Simulation summary

At the HSE06 level, Sn2OFBr [Cmme] (+5.4% shear strain between [010] and [001]) shows a computed E_gap of 2.46 eV. According to HSE06, As2Na2Th [P-3m1, No. 164] (+1.2% (11-20) biaxial strain) has a unit cell dimension a of 4.507 Å, a c lattice constant of 7.683 Å, a mass density of 5.306 g/cm3, an average nearest-neighbor distance of 2.925 Å, a shortest Na–neighbor distance in the first coordination shell of 2.901 Å and a maximum first-shell bond length around sodium of 3.225 Å. According to r2SCAN, As3In4N [Amm2, No. 38] has a unit cell dimension a of 4.108 Å, a b-axis lattice constant of 8.282 Å, a c lattice constant of 11.68 Å, a mass density of 5.837 g/cm3, an average nearest-neighbor distance of 2.413 Å and a shortest As–neighbor distance in the first coordination shell of 2.556 Å. At the HISS level, STeTi [Cm, No. 8] (remark: doubtful: it includes the strain energy of another functional's geometry) shows a ΔE_mix vs. R3m TiTe2 and R3m TiS2 of 0.152 meV atom⁻¹.